At the HSE06+D3 level, C10H10Br2O2 (space group Cc, #9) shows a calculated lowest direct bandgap of 2.814 eV and a directionally averaged hole effective mass (harmonic mean) of 3.213 m0.

At the GGA-PBEsol level, YCo5 intermetallic (space group P6/mmm, #191) (-2% uniaxial strain along [11-20]) shows a N(E) within ~0.2 eV of EF of 1.550 states/eV per atom, a spin polarisation near the Fermi level of -76.38 %, a largest local spin magnetic moment μ_spin of 1.466 μ_B, a strain energy of 2.476 meV atom⁻¹ and a uniaxial normal stress (compression negative) of -3.173 GPa. In the lab, unstrained YCo5 (CaCu5 type, P6/mmm) shows an ordered moment of 1.74 μB (for Co, neutron diffraction).

At the N12 level, manganese oxide (MnO) (space group Cm, #8) (at 6 GPa) shows a largest local spin magnetic moment μ_spin of 4.010 μ_B. As measured, MnO (Fm-3m) at ambient pressure has an ordered moment of 5 μB (for Mn, neutron diffraction).

At the GGA-PBEsol level, CaPtN (space group P42/mmc) shows a bulk modulus B of 118 GPa.

According to EAM (force field), Co5Pd4Ni intermetallic (space group P3m1, #156) has an average volume per atom of 12.8 Å³/atom.

According to rMS-RPBEl, sodium terbium telluride (NaTbTe2) (space group R-3m, #166) has an average volume per atom of 33.2 Å³/atom.

At the HSE level, zirconium phosphide (Zr4P) (space group Pm-3m, #221) shows a N(E) within ~0.2 eV of EF of 0.866 states/eV per atom.

According to MACE-MPA-0 (machine-learned potential), Ca2Li4Zn3Ga (space group P-4m2) has a lowest Γ-point phonon frequency excluding acoustic modes (imaginary reported as negative) of 32.85 cm-1.

At the GGA-PBEsol level, rhombohedral BiAlO3 (space group R3c) (-1% biaxial strain in the (10-10) plane) shows a strain energy of 2.070 meV atom⁻¹ and a ⟨σ∥⟩ (tension positive) of -2.716 GPa.

According to WC, hafnium titanium antimonide (HfTiSb) (space group P-62m, #189) has a N(E) within ~0.2 eV of EF of 1.198 states/eV per atom.

At the r²SCAN level, NiAu8 (space group I4/mmm) (+2% uniaxial strain along [100], other dimensions held) shows an average nearest-neighbor distance ⟨dNN⟩ of 2.830 Å, a d_min(Au–first shell) of 2.801 Å and a distance from gold to the furthest atom in its first coordination sphere of 3.052 Å.

At the GGA-PBEsol level, infinite-layer SrCuO2 (space group P4/mmm) (+0.75% uniaxial strain along [001]) shows a N(E) within ~0.2 eV of EF of 0.179 states/eV per atom, a ⟨vF⟩ of 6.729 10⁵ m/s, a strain energy of 0.278 meV atom⁻¹ and a uniaxial normal stress (compression negative) of 1.199 GPa.